DFT results

According to ωB97X-D3(BJ), gaseous Nb(CF3)Cl4⁺ (doublet, cation of: tetrachloro(trifluoromethyl)niobium) has a zero-point energy of 0.539 eV.